Task: estimate the r2SCAN meta-GGA result for Hf impurity at the Σ9 (221)[1-10] symmetric tilt grain boundary in body-centered cubic Mo (1 solute atom per 0.89 nm²) (remark: not checked against measurements).
Answer: energy change on moving the solute from a substitutional site in bulk Mo to its most stable site on either fracture surface -0.76 eV